Mg4ZnS5 (magnesium zinc sulfide) (#160) / PBEsol / calculated Eg^dir: 2.619 eV
InGa3AlSb5 (indium gallium aluminum antimonide) (#44) / r²SCAN / lowest zone-center optical phonon frequency (negative if imaginary): 39.99 cm^-1 / κl,avg (300 K): 15.77 W/(m·K) / isotopically pure lattice thermal conductivity κ_pure at room temperature, averaged over x, y and z: 15.97 W/(m·K)
LiNaMoS4 (lithium sodium molybdenum sulfide) (#82) / PBEsol / one-third of the trace of the high-frequency dielectric tensor: 4.038 / isotropically averaged refractive index n(λ → ∞): 2.010
MnCo2Ge (Fm-3m) / PBEsol / total magnetic moment per atom: 1.25 Bohr magnetons per atom [measured: saturation moment per atom 1.27 μB (low temperature compared to Tc, SQUID magnetometry)]
ZnPb3SeTe3 (#8) / vdW-DF3-opt2 (remark: doubtful: it includes the strain energy of another functional's geometry) / E_f: -0.35 eV per atom
Mo2P3 (P-6m2), +1.5% biaxial strain in the (0001) plane / PBEsol+DMFT / calculated energy band gap: 0.00 eV
ReMoB2 (rhenium molybdenum boride) (#38) / RPA@r²SCAN / E_f: -0.28 eV per atom
V4CN3 (Cmm2) / HSE06 / calculated energy band gap: 0.00 eV
VNb6In (Pm-3) / PBEsol / atomic volume: 17.5 Å3/atom
Tl2NiBr5 (I4mm) / LDA / maximum local spin moment: 0.597 μB
Sb2Se2Te (#8) / LDA / calculated energy band gap: 0.45 eV
V-Pd-Cu-Au compound V6Pd2CuAu (#38), uniaxial strain ∥ [001]: -1% / PBEsol / atomic volume: 13.5 Å3/atom